DFT results

formula; space group; case; theory; result
hexagonal Hf₆RuAl₂; P6̄2m; neutral antisite Ru on the Al sublattice, 27-atom cell; hybrid DFT (HSE06); DOS within ~0.4 eV of EF 0.725 states/eV per atom
Mg3La3AuIn2; P31m; neutral Mg-on-In antisite, 27-atom cell; r²SCAN+SOC; DOS within ~0.4 eV of EF 0.809 states/eV per atom
FeRh2S4; I41/amd; Ni substituting for Fe, 1 in 4; DFT (r2SCAN); DOS within ~0.4 eV of EF 0.578 states/eV per atom
trigonal CaMgPd₂Si₂; P3̄m1; Au at the Pd position, 1 in 18; optB86b-vdW; DOS within ~0.4 eV of EF 0.416 states/eV per atom
tetragonal ScCu₂O₄; I4₁/a; neutral O vacancy defect, 28-atom cell; DFT (r2SCAN); "DOS within ~0.4 eV of EF 0.234 states/eV per atom; spin polarization P close to the Fermi level 64.92 %; total spin magnetic moment of the cell 4 μ_B; largest local spin magnetic moment μ_spin 0.531 μ_B"
Ag4Al5; C2/m; Mg substituting for Ag (next to 5 Ag and 7 Al), 1 in 12; OFR2; DOS within ~0.4 eV of EF 0.332 states/eV per atom
tetragonal CaIrAl₄Si₂; P4/mmm; Ta at the Ca position, 1 in 4; WC; DOS within ~0.4 eV of EF 0.352 states/eV per atom
trigonal ThPtAl; P31m; neutral Pt vacancy defect (9-fold site), 54-atom cell; MS-PBEl; DOS within ~0.4 eV of EF 0.536 states/eV per atom